{"formula": "the reaction MoCp(CO)2(NO)* + O* → Mo(cyclo[CCHCHCHCH])(CO)2(NO)* + OH* on Mo(110) precovered with 11.4 O per nm²", "case": "1.75 nm² cell", "xc": "harmonic transition-state theory on r2SCAN+rVV10//rev-vdW-DF2", "remark": "the same calculation in rev-vdW-DF2 missed its lab check on clean surfaces' barriers; the layer rearranges into a higher form than its reference, and a lower one may exist; the layer rearranges into a lower form than its reference; the layer has a lower arrangement that the search missed; may be too fast, as any rise to the separated fragments isn't counted", "log₁₀(k1/s⁻¹), forward step, per site with θ = 1 for each adsorbed reactant, T = 200 °C": -10.8, "log₁₀(k1/s⁻¹), forward step, per site with θ = 1 for each adsorbed reactant, T = 300 °C": -6.7, "log₁₀(k1/s⁻¹), forward step, per site with θ = 1 for each adsorbed reactant, T = 400 °C": -3.7}
{"formula": "H elimination from the amidinate complex Rh(Me-amd)(CO)2* to Rh(CH3NC(CH3)NCH2)(CO)2* + H* on the CH3-covered (6.4 per nm²) (111) face of rhodium", "case": "1.57 nm² cell, Me-amd: N,N'-dimethylacetamidinate", "xc": "harmonic transition-state theory on RPBE//rev-vdW-DF2", "remark": "may be too fast, as any rise to the separated fragments isn't counted", "log10 of the rate constant of the forward reaction in s⁻¹ at 200 °C": -0.5, "log10 of the rate constant of the forward reaction in s⁻¹ at 300 °C": 1.8, "log10 of the rate constant of the forward reaction in s⁻¹ at 400 °C": 3.5}
{"formula": "reaction Ru(PhEt)(chd)* → Ru(cyclo[C(CH2CH2)CHCHCHCHCH])(chd)* + H* on Ru(10-15) precovered with 1.2 PhEt per nm²", "case": "1.69 nm² cell, PhEt: ethylbenzene, chd: 1,3-cyclohexadiene", "xc": "harmonic transition-state theory on r2SCAN+rVV10//rev-vdW-DF2", "remark": "the same calculation in rev-vdW-DF2 missed its lab check on clean surfaces' barriers; an adsorbate's ring lies on the surface, and has nearly left its metal; may be too fast, as any rise to the separated fragments isn't counted", "log10 of the rate constant of the forward reaction in s⁻¹ at 200 °C": 3.4, "log10 of the rate constant of the forward reaction in s⁻¹ at 300 °C": 5.0, "log10 of the rate constant of the forward reaction in s⁻¹ at 400 °C": 6.1}
{"formula": "cyclo[C(CHCH)CCCHCH](ads) → CHCHCCHCHCC(ads) on the Al-terminated (100) surface of NiAl", "xc": "harmonic transition-state theory on rev-vdW-DF2", "remark": "this method missed its lab check on barriers", "log10 of the rate constant of the forward reaction in s⁻¹ at 200 °C": -5.8, "log10 of the rate constant of the forward reaction in s⁻¹ at 300 °C": -2.5, "log10 of the rate constant of the forward reaction in s⁻¹ at 400 °C": -0.2, "common logarithm of the rate constant of the back reaction in s⁻¹ at 300 °C": 0.3}